Simulation summary

Q: What does GGA-PBE give for Hf2Al3C2N3 [Imm2]?
A: The volume per atom is 10 Å3/atom.

Q: What does PBE+D3(BJ) give for ScB5N6 [R32] (under an applied pressure of 1 GPa)?
A: The volume per atom is 9 Å3/atom.